Si(100)-(2×1), with one H on each dimer atom, reaction Si-H* + HfI4 → Si-HfI3* + HI, 1.18 nm² cell, gas at 10 Pa by transition-state theory on rev-vdW-DF2//r2SCAN+rVV10 (remark: this method missed its lab check on sticking probabilities; with estimated vibrations) -> log10 of the net turnover frequency in s⁻¹ at 150 °C, neglecting competing reactions -16.3, log10 of the net turnover frequency in s⁻¹ at 250 °C, neglecting competing reactions -13.5, log10 of the net turnover frequency in s⁻¹ at 350 °C, neglecting competing reactions -11.6, log10 of the net turnover frequency in s⁻¹ at 450 °C, neglecting competing reactions -10.2
gas-phase dissociative ionization e⁻ + ScCl2(OEt) → ScCl(OEt) + Cl⁺ + 2 e⁻ by ωB97M-V//ωB97X-D3(BJ) (remark: not checked against measurements) -> thermochemical onset at 0 K 18.22 eV
L12 Ir3Zr, (110)-oriented single crystal, current in the (110) plane at 90° to [001], completely diffuse boundary scattering at the surfaces by r2SCAN + a Boltzmann size-effect model (remark: not checked against measurements; its bulk resistivity comes from a calculation that missed its lab check) -> electrical resistivity at T = 295 K for a square cross-section interconnect line with 5 nm width 26.3 μΩ·cm, electrical resistivity at T = 295 K for a square cross-section interconnect line with 10 nm width 17.8 μΩ·cm, electrical resistivity at T = 295 K for a square cross-section interconnect line with 20 nm width 13.4 μΩ·cm
amorphous SiO2 surface bearing 1.4 free OH groups per square nanometer, etch step (*O)2SiF2 + HF(g) + HF(g) → (*O)SiF3 + *OH + HF(g) (HF breaking the Si-O back bond, with a second HF as the proton's relay; once the site has reacted with 1 HF), at the silicon atom that originally has 1.58 and 1.58 Å Si-F bonds and 1.59 and 1.60 Å Si-O bonds, losing the 1.60 Å bond, 1.45 nm² per cell by HSE06-D3(BJ)//r2SCAN+rVV10 (remark: one patch of a glass that a learned potential made; one site of one small amorphous model; the surface is metastable, as it has a lower form) -> E_LUMO of the reacted slab (E_vac = 0, any gas product removed) -1.99 eV
gas-phase dissociative electron attachment e⁻ + tBuCOOH → (CH3)3CCO + OH⁻, parent molecule: pivalic acid by B2GP-PLYP-D3(BJ)//ωB97X-D3(BJ) (remark: not checked against measurements) -> thermochemical onset at 0 K 2.78 eV
NiO(N,N'-dimethylacetamidinate) adsorbed on Ni(111), Me-amd: N,N'-dimethylacetamidinate by RPBE//rev-vdW-DF2 (remark: the same calculation in rev-vdW-DF2 missed its lab check) -> formation energy (reference states: Ni(s), CH4(g), NH3(g), H2O(g), H2(g)) 6.72 eV
Cl_O in a-InGaZnO4, mean over sites, Fermi level at the conduction band minimum, against ½Cl2 and ½O2 by HISS (remark: a learned potential made the glass; not checked against measurements) -> energy required to form the defect in charge state +1 2.23 eV
cyclo[CH(SiCl3)CHCHCHCH]/Mo3Si(110) adsorption system (Si-terminated surface) by rev-vdW-DF2 (remark: this method missed its lab check) -> adsorption energy E_ads (negative = bound) -0.83 eV, energy of formation from HCl(g), SiH4(g), CH4(g) and H2(g) 2.61 eV
PRh2 [Fm-3m, cubic] by PBEsol + Boltzmann transport (remark: the same calculation in r2SCAN missed its lab check) -> intrinsic (phonon-limited) resistivity ρ at 295 K 3.80 μΩ·cm, intrinsic (phonon-limited) resistivity ρ at 373 K 4.96 μΩ·cm, intrinsic (phonon-limited) resistivity ρ at 673 K 9.30 μΩ·cm
V_O in a-In-Ga-O (In:Ga = 1:2), 180-atom supercell, sample 8, E_F at the CBM, referenced to ½O2 by HSE06 (relaxed in HSE06) (remark: a learned potential made the glass; not checked against measurements) -> formation energy of the most favorable site in the 0 charge state 2.37 eV
AlN, point defect Cd_Al by r2SCAN with HSE06 band edges + a polaron self-interaction correction (remark: may be too deep; the host's gap may be too narrow; this method missed its lab check) -> (0/-) charge transition level above the VBM 1.33 eV, (0/-) charge transition level below the CBM 4.27 eV
amorphous indium gallium zinc oxide with an atomic ratio of In:Ga:Zn = 5:1:6, O atom (bonded to 1 In, 1 Ga and 1 Zn; 3.91 Å from the defect) at an O vacancy holding two H (charge +2; as one H on metal and a hydroxyl; the missing O was bonded to 2 In and 1 Ga; nearest metals Ga at 1.7 Å, In at 2.1 Å, Zn at 3.2 Å, In at 3.3 Å and Zn at 3.4 Å) by LAK on r2SCAN geometries (remark: such values missed their lab check; a learned potential made the glass) -> NQCC C_Q for ¹⁷O -4.61 MHz
an isolated pair of neutral Ag and Os atoms, lowest electronic state found, head-on collision, by centre-of-mass energy by scalar-relativistic LDA (remark: not checked against measurements; lacks spin-orbit coupling, which matters here) -> distance of closest approach at 1 eV 1.954 angstrom, distance of closest approach at 3 eV 1.863 angstrom, distance of closest approach at 10 eV 1.679 angstrom, distance of closest approach at 30 eV 1.458 angstrom, distance of closest approach at 100 eV 1.199 angstrom
(111)-oriented CoSi2 with a bare surface ending in the atomic planes Si, Co, Si, O atom (bonded to H, and to Si and Co of the surface) of intact adsorbed OH, areal coverage of 0.91 per square nanometer by RPBE ΔSCF on r2SCAN+rVV10 geometries (remark: not checked against measurements) -> ΔBE(O 1s) vs. O bonded to 2 H in gas-phase H2O, after adding the work function Φ of the adsorbate-free surface -2.89 eV
gas-phase dissociative ionization e⁻ + Mo(NtBu)2 → Mo(NtBu) + NtBu⁺ (rearranged) + 2 e⁻ by r2SCAN-D4//ωB97X-D3(BJ) (remark: not checked against measurements; a ground state's spin is unsure) -> thermochemical onset at 0 K 10.95 eV
gas-phase ion-pair formation e⁻ + TeH(SMe) → Te(SMe)⁺ + H⁻ + e⁻ by B2GP-PLYP-D3(BJ)//ωB97X-D3(BJ) (remark: not checked against measurements; a ground state's spin is unsure) -> thermochemical onset at 0 K 10.06 eV